According to r2SCAN+rVV10, Ga5Co2Ba in No. 71 has a formation energy per atom of -0.30 eV per atom.

At the PBEsol+D3(BJ) level, the (11-20) surface of MgZn4S4Te in R3m (7.9 Å film) shows an EA of 3.16 eV.

At the HSE06@PBE level, a two-dimensional (2D) nanosheet of Sn3S2Se4 in No. 12 (2 layers) shows a calculated band-gap energy of 1.52 eV.

At the mBEEF level, P incorporated on the N sublattice in TaTiN in No. 156 (1 in 9) (remark: doubtful: it includes the strain energy of another functional's geometry) shows an energy of substitution of 3.35 eV.

At the HSE06 level, Au incorporated on the Ca sublattice in CaGe2O5 in No. 55 (1 in 4) shows an energy of substitution of 9.08 eV.

According to PBEsol, a neutral Rh antisite on the Ge site in Al4RhYGe2 in No. 166 (32-atom cell) has a density of states N(E) averaged over approximately E_F ± 0.4 eV of 0.320 states/eV per atom.

At the PET-OMat-S (machine-learned potential) level, Ga substituting for Zn in Ni9ZnSb2 in P4/mmm (1 in 4) shows an energy of substitution of -0.66 eV.

At the PBEsol+DMFT level, a (110)-oriented surface of ZnIrCrTi in No. 216 (4.3 Å film) shows a maximum PM-phase persistent d-shell moment of 3.772 μ_B and a maximum instantaneous local moment of a d shell of 3.956 μ_B.

According to HSEsol, a neutral Se vacancy (6-fold site) in Ag3Mn3VSe8 in R-3m (30-atom cell) has a total spin magnetic moment of the cell of 28 μ_B and a maximum spin magnetic moment on a single atom of 4.351 μ_B.

At the r2SCAN level, a (100)-oriented surface of Pt2CoFe in No. 139 (9.4 Å film) shows a net spin moment of 1.53 μ_B/atom.

At the PBEsol level, Fe incorporated on the Ti sublattice in InTiHfN in No. 164 (1 in 8) shows a density of states N(E) averaged over approximately E_F ± 0.4 eV of 0.432 states/eV per atom, a spin polarization near the Fermi level of -2.85 %, a total spin magnetic moment of the cell of 2.858 μ_B and a maximum spin magnetic moment on a single atom of 2.301 μ_B.

According to r2SCAN, Zn substituting for Ga (site 1 of 4) in La2AgGa10 in C2/m (1 in 40) has an energy of substitution of -0.07 eV.

At the LDA level, the (100) surface of CeTiGe in P4/nmm (10.0 Å film) (remark: doubtful: it includes the strain energy of another functional's geometry) shows a surface energy per unit area of 1.69 J m⁻².

At the PBEsol level, Mn2FePt4Ni4 in Immm shows a formation energy per atom of -0.14 eV per atom.

According to r2SCAN, Al5Ir2NiCo2 in No. 8 has a formation energy per atom of -0.77 eV per atom.

According to PBEsol, a (010)-oriented surface of IrZr2P in No. 11 (5.7 Å film) has a surface energy per unit area of 2.07 J m⁻².

According to PBEsol, Ag3Cu2NiIr in No. 8 has a density of states N(E) averaged over approximately E_F ± 0.4 eV of 0.786 states/eV per atom and a ΔH_mix relative to IrNiCu5 (Cm) and IrNiAg5 (Cm) of 60.65 meV atom⁻¹.

According to HSE06, a neutral C antisite on the S site (next to 3 Sc and 3 Y) in Sc3YC2S2 in No. 156 (32-atom cell, from the pure elements) (remark: doubtful: it includes the strain energy of another functional's geometry) has an E_f of 7.09 eV.

At the r2SCAN level, Ga incorporated on the Si sublattice in ZnCuAgSiTe4 in No. 82 (1 in 4) shows an energy of substitution of -0.85 eV.

At the r2SCAN level, a (001)-oriented film of InZn2La (about 8 Å thick (on the ordered crystal's own axes), with Sn for the outermost In) shows an E_vac − E_F of 3.19 eV.

At the r2SCAN level, Cr2LaGe2C in No. 123 (remark: doubtful) shows a net spin moment of 0.53 μ_B/atom.

At the MACE-MPA-0 (machine-learned potential) level, Co9Nb2Ta in No. 166 shows an elastic stiffness c44 of 83.34 GPa, a Poisson's ratio (Voigt–Reuss–Hill average) of 0.315, a longitudinal sound velocity v_l (polycrystalline) of 5.972 km/s, an isotropic aggregate V_S of 3.102 km/s and a Debye temperature (elastic) of 448.9 K.

At the r2SCAN+D3(BJ)-ATM level, InScLa in No. 129 shows a density of states N(E) averaged over approximately E_F ± 0.4 eV of 1.115 states/eV per atom.

At the MS2 level, LaScAs2Te2 in Pmn21 (remark: doubtful: it includes the strain energy of another functional's geometry) shows a formation energy per atom of -1.23 eV per atom.